At the DFT-r2SCAN level, Zr$_2$B (zirconium boride) in C2/m, #12 shows a bulk modulus of 127 GPa.

At the DFT-r2SCAN level, CaYCu$_4$Si$_4$ (calcium yttrium copper silicide) in P4/mmm, #123 shows a bulk modulus of 113 GPa.

At the r²SCAN+U level, Ca$_2$VO$_4$ (calcium vanadium oxide) in P2$_1$/c, #14 shows a bulk modulus of 97 GPa.

According to DFT-r2SCAN, CoNiPd2As2 in Ibam has a bulk modulus of 166 GPa.